Computed values

When Be replacing Si (Be_Si) in beta-Si3N4 (P63/m) is calculated with HSE, the emission linewidth at room temperature for electron capture by the -1 charge state is 0.70 eV.
We ran HSE on W on Ti's site in rutile TiO2 (P42/mnm) (remark: a charge may not be stable) and found that its free-to-bound emission linewidth at room temperature (hole capture in charge state +1) is 0.74 eV.
We ran HSE on Hf replacing B (Hf_B) in h-BN (P63/mmc) (remark: this method missed its lab check on levels) and found that its free-to-bound emission linewidth at room temperature (hole capture in charge state 0) is 0.74 eV.
When Nb on C's site in 4H-SiC (P63mc) (on the 2a site with 4 Si neighbours at a mean 1.89 Å) is calculated with DD-RSH-CAM, the emission linewidth at room temperature for electron capture by the +2 charge state is 0.37 eV.
We ran HSE on P replacing O (P_O) in cuprite (Cu2O) (remark: not checked against measurements) and found that its emission linewidth at room temperature for electron capture by the 0 charge state is 0.24 eV.
We ran HSE on interstitial Cu (Cu_i) in ceria (CeO2) (Fm-3m) (remark: a lower state may be missing; this method missed its lab check on levels) and found that its emission linewidth at room temperature for electron capture by the +2 charge state is 0.63 eV.
We ran HSE on Ag on Al's site in α-Al2O3 (R-3c) and found that its emission linewidth at room temperature for electron capture by the -1 charge state is 0.84 eV.
We ran DD-RSH-CAM on Re replacing Hf (Re_Hf) in monoclinic HfO2 (P21/c) and found that its emission linewidth at room temperature for electron capture by the +1 charge state is 0.88 eV.